DFT results

| compound | system | theory | result |
|---|---|---|---|
| CH2NC(CH3)NCH adsorbed on Al/Co-terminated CoAl(110) | - | rev-vdW-DF2 | shortest bond from adsorbate C to surface Co 1.94 Å; shortest bond from adsorbate N to surface Al 1.89 Å; shortest bond from adsorbate N to surface Co 1.98 Å; longest C-N bond length within the adsorbate 1.47 Å; C-C bond length within the adsorbate 1.49 Å |
| CO on the mixed cobalt/silicon-terminated CoSi (100) surface | - | rev-vdW-DF2 | shortest bond from adsorbate C to surface Co 1.75 Å; C-O bond length within the adsorbate 1.16 Å |
| benzotriazole adsorbed on bare Co(0001) | 1.19 intact molecules per nm² | r²SCAN+rVV10 | shortest bond from adsorbate C to surface Co 2.02 Å; shortest bond from adsorbate N to surface Co 2.08 Å; largest change in N-N bond length on adsorption 0.069 Å; largest change in C-C bond length on adsorption 0.061 Å; largest change in C-H bond length on adsorption 0.014 Å |
| CH3N(CH2)CH2CH2N(CH3)CH3* on Si-terminated CoSi2(111) | - | rev-vdW-DF2 | shortest bond from adsorbate C to surface Co 2.08 Å; shortest bond from adsorbate N to surface Si 1.99 Å; longest C-N bond length within the adsorbate 1.52 Å; C-C bond length within the adsorbate 1.52 Å |